{"formula": "MoCo3Pt2Ni2", "sg": "P-4m2", "case": "at 4 GPa", "xc": "LDA", "average DOS within approximately ±0.2 eV of the Fermi level [states/eV per atom]": 1.177, "spin polarization near the Fermi level [%]": -64.56, "largest local spin magnetic moment μ_spin [Bohr magnetons]": 1.731}
{"formula": "Cu9Hg2Ge", "sg": "P4/mmm, no. 123", "case": "keeping the Cu9Zn2Ge lattice", "xc": "WC", "calculated electronic band gap [eV]": 0.00}